Simulation summary

## methyl-terminated amorphous SiO2 with residual OH (2.8 Si-CH3 and 1.4 OH per nm²), a model of SiOCH, reaction C6H15OSi* + H* → C6H16OSi at a full inhibitor layer of (tert-butyl)(dimethylamino)dimethylsilane (bound by SiMe2(tBu)(NMe2) + H* → SiC6H15* + C2H7N; 0.7 per nm²), 1.45 nm² surface unit cell
rev-vdW-DF2//r2SCAN+rVV10 results
remark: r2SCAN+rVV10 missed its lab check on layers' densities and losses; from a constrained structure, not a true saddle; one patch of a glass that a learned potential made; the products lie above the transition state; the saddle may be that of another motion; the slab may have a lower form
activation barrier: 5.31 eV

## gas-phase dissociative electron attachment e⁻ + Te(iPr) → Te⁻ + iPr
ωB97M-V//ωB97X-D3(BJ) results
remark: not checked against measurements; a structure keeps a stray imaginary mode
Eth (thermochemical, 0 K): 0.15 eV

## clean Cu(111), reaction HfCp(NMe2)3 → Hf(C5H5)(NMe2)2* + NMe2* (HfCp(NMe2)3 = (cyclopentadienyl)tris(dimethylamido)hafnium) at a full inhibitor layer of acetic acid (bound by AcOH → C2H3O2* + ½ H2; 6.7 per nm²), less one molecule per cell,, 1.48 nm² surface unit cell
rev-vdW-DF2//r2SCAN+rVV10 results
remark: not checked against measurements; a surface atom is drawn up, over an unknown barrier; from a constrained structure, not a true saddle; the inhibitors move aside, over an unknown barrier
ETS relative to the separated reactants: 0.78 eV
ΔE‡ (from the adsorbed state): 1.28 eV
increase in TS energy caused by the inhibitor, relative to the uninhibited surface, each at its best site: 0.98 eV

## strontium-doped tetragonal ZrO2 (space group P42/nmc) with Sr on 3.12% of its cation sites and compensating vacancies on 1.56% of its O sites, lattice-matched to the polar phase's (001) plane under -3% biaxial strain, own minimum-energy orientation, cation disorder from a single Zr31SrO63 SQS
r2SCAN+rVV10 results
remark: this method missed its lab check
energy relative to the polar o-phase (Pca2_1) film: -9.0 meV per formula unit

## bulk InAs (F-43m) in which 1.56% of the indium sites are occupied by germanium (impurity density 2.8×10²⁰ cm⁻³), ordered neutral dopants, r2SCAN+rVV10 lattice parameters of the pristine host, spin-orbit coupling neglected
r2SCAN results
remark: the same calculation in HSE06 missed its lab check
calculated electron-induced band gap change in the pristine host (jellium model, equal carrier density): -0.004 eV

## palladium monosilicide (Pnma), palladium vacancy (VPd)
RPBE results
remark: the same calculation in r2SCAN missed its lab check on diffusion in compounds; a lower path may exist
a-axis diffusion barrier: 2.04 eV
Qa (E_f + Em), stoichiometric crystal at 300 °C: 2.78 eV
migration barrier along c: 2.04 eV
activation energy for diffusion along c (formation + migration), stoichiometric crystal at 300 °C: 2.78 eV

## dinickel silicide (Pnma), copper incorporated on the nickel sublattice (CuNi), 4c Ni position, closest atom Si at 2.29 Å
RPBE results
remark: not checked against measurements
relative formation energy of Cu (most stable site = 0) under extreme Ni-rich conditions, at which a native defect forms at no energy cost: 1.05 eV
relative formation energy of Cu (most stable site = 0) under extreme Si-rich conditions, at which a native defect forms at no energy cost: 0.12 eV
E_f − E_f,min for Cu sites at mid-range chemical potentials: 0.12 eV

## polar orthorhombic hafnia (Pca21), hafnium vacancy (VHf), N↑ − N↓ equivalent to 1 μB at q = -1 and 0 μB at q = -2
r2SCAN results
remark: such values missed their lab check
E(q = -1, Req of q = -2) − E(q = -1, Req of q = -1): 0.93 eV
Huang–Rhys factor in charge state -1, starting from the geometry of charge state -2: 23
energy of the effective phonon mode at charge -1, 1D configuration coordinate for the -1/-2 transition: 32 meV
E(q = -2, Req of q = -1) − E(q = -2, Req of q = -2): 1.46 eV
Huang–Rhys factor in charge state -2, starting from the geometry of charge state -1: 36
energy of the effective phonon mode at charge -2, 1D configuration coordinate for the -1/-2 transition: 36 meV

## clean W(110), reaction Ru(EtCp)2 → C14H17Ru* + H* (by C-H scission; Ru(EtCp)2 = bis(ethylcyclopentadienyl)ruthenium) at a full inhibitor layer of pyridine (bound by pyridine → C5H4N* + ½ H2; 4.7 per nm²), 1.48 nm² surface unit cell
r2SCAN+rVV10 results
remark: the inhibitors move aside, over an unknown barrier
Bader partial charge on the reacting W atom in the transition-state structure: 0.26 e
Bader partial charge on the reacting C atom in the transition-state structure: -0.23 e
Bader partial charge on the reacting H atom in the transition-state structure: -0.17 e

## hydrogenated amorphous silicon carbide (SiC:H) with 42% H (modelled as Si40C44H60), reaction Si-Si + H2O → Si-OH + H-Si of one molecule with one Si-Si bond, at one 2.4 Å bond picked for a low transition state, with the attacked Si bonded to 3 C and 1 Si, and the leaving Si to 3 C and 1 Si at angles of 96°, 101° and 118° to the bond
r2SCAN on r2SCAN+rVV10 geometries results
remark: barely checked against measurements; the glass is a bond-switching model; other bonds change too; probably about 0.2 eV too low, to judge by coupled cluster on molecules
saddle-point energy (isolated molecule + pristine glass taken as zero): 1.47 eV
barrier height from the molecule's lowest-energy configuration adjacent to the bond: 1.71 eV

## amorphous indium-zinc oxide (5:1 In:Zn), O atom (neighbours Zn at 1.99 Å (which has 4 O), In at 2.15 Å (6 O), In at 2.20 Å (5 O), In at 2.31 Å (6 O); 2.74 Å from the defect) at an O vacancy holding two H (charge +1; as two H on metals; the missing O was bonded to 4 In and 1 Zn; nearest metals Zn at 1.9 Å, In at 2.4 Å, In at 2.6 Å, In at 2.8 Å and In at 2.8 Å)
r2SCAN results
remark: a learned potential made the glass; the structure isn't a minimum in HSE06; this form is never the stable one in HSE06
Ns↑ − Ns↓ in the atom's PAW sphere: 0.002 electrons
p-projected spin density integrated over the atomic PAW sphere: 0.051 electrons

## rearranged, fluorinated (110) surface of rutile TiO2 with terminal and bridging fluorine, after adsorbing 7.0 molecules of HF per square nanometer, surface unit cell of 1.15 nm²
r2SCAN+rVV10 results
remark: a rebuilt layer, which a real surface needn't reach; from a provisional projection; sensitive to the slab's thickness
⟨ICOHP⟩ of intact O–Ti back bonds before modification (lifted surface O bearing 2 added H): -4.56 eV
ICOHP_avg of retained O–Ti back bonds following the modification step (lifted surface O coordinated by 2 introduced H): -2.79 eV

## β-Si3N4(0001) with 6.0 NH2 and 6.0 NH per nm², etch step (*N)2SiF2 + NH3(g) → (*N)SiF2(NH2) + *NH (NH3 breaking the Si-N back bond; once the site has reacted with 1 HF; the site also has a dative bond to *NH2), 1.50 nm² cell
transition-state theory on ωB97M-V//r2SCAN+rVV10 results
remark: r2SCAN+rVV10 missed its lab check on barriers
log10 of the rate per empty site in s⁻¹ for gas-phase reactant at 1 Torr crossing the barrier at 25 °C: -18.9
log10 of the rate per empty site in s⁻¹ for gas-phase reactant at 1 Torr crossing the barrier at 250 °C: -10.1
log10 of the rate per empty site in s⁻¹ for gas-phase reactant at 1 Torr crossing the barrier at 600 °C: -5.4
common logarithm of the elementary-step rate constant in s⁻¹ at 25 °C, referenced to the adsorbed state: -15.2
common logarithm of the elementary-step rate constant in s⁻¹ at 250 °C, referenced to the adsorbed state: -3.9
common logarithm of the elementary-step rate constant in s⁻¹ at 600 °C, referenced to the adsorbed state: 2.1

## gas-phase reaction Al2(CH3)6 → 2 Al(CH3)3
PBE0-D3(BJ) results
remark: not checked against measurements
ΔH_298 of dissociation: 97.1 kJ/mol
entropy of reaction at 298 K and 1 bar: 214 J/(mol K)

## gaseous GeH2(OMe2), name: (dimethyl ether)dihydridogermanium
ωB97M-V//ωB97X-D3(BJ) results
remark: not checked against measurements
ionization energy without geometry relaxation: 8.07 eV
adiabatic ionisation energy: 7.35 eV
EA (adiabatic, anion made up of loosely associated fragments): 0.56 eV
VDE (anion optimizes to a loose complex of fragments): 1.23 eV

## H2SO4-induced B–O bond rupture in aqueous solution for the borosilicate glass model B(OH)2-OSi(OH)3, microsolvated by 3 additional H2O, c(preassociated etchant) = 1 mol/L, associative path
ωB97M-V/SMD//B3LYP-D4 results
remark: this method missed its lab check
ΔG of the reactant complex vs. separated reactants (25 °C): 19.1 kJ/mol
G(TS1) − ΣG(isolated reactants) at 25 °C (B–O bond formation and 2 H transfers): 59.8 kJ/mol
free-energy difference at 25 °C (first intermediate, an adduct, minus separated reactants): 34.0 kJ/mol
G(TS2, 2 H transfers) − G(separated reactants) at 25 °C: 48.1 kJ/mol
Gibbs energy ΔG of the 2nd intermediate (addition complex) relative to the infinitely separated reactants at 25 °C: 47.8 kJ/mol
Gibbs free energy change from the isolated reactants to transition state 3 (boron–oxygen bond scission) at 25 °C: 56.8 kJ/mol